{"formula": "ordered RbTe0.75Se0.25", "sg": "Pm", "case": "biaxially strained by +3% in the (001) plane", "xc": "HSE06", "d_max from Rb to its first coordination shell [Å]": 4.505, "εzz (z normal to the (001) plane) [%]": -2.153}
{"formula": "RbAuSe", "sg": "Cmcm", "case": "biaxially strained by -2% in the (001) plane", "xc": "PBEsol", "d_max from Rb to its first coordination shell [Å]": 4.080, "εzz (z normal to the (001) plane) [%]": 1.979}
{"formula": "rubidium orthosilicate", "sg": "P-1", "case": "uniaxial strain ε = -1% along [100]", "xc": "r2SCAN", "d_max from Rb to its first coordination shell [Å]": 3.019, "mean strain normal to the load axis [%]": 0.313}
{"formula": "RbTe", "sg": "Pbam", "xc": "PBEsol", "d_max from Rb to its first coordination shell [Å]": 3.893}
{"formula": "RbLiCuAs", "sg": "P21/m", "case": "biaxially strained by +1% in the (001) plane", "xc": "HSE06", "d_max from Rb to its first coordination shell [Å]": 4.340, "εzz (z normal to the (001) plane) [%]": -0.929}
{"formula": "RbAmO2F2", "sg": "R-3m", "xc": "PBEsol", "remark": "doubtful", "d_max from Rb to its first coordination shell [Å]": 3.055}
{"formula": "Rb2WClI2Br3", "sg": "Fmm2", "xc": "r2SCAN", "d_max from Rb to its first coordination shell [Å]": 3.891}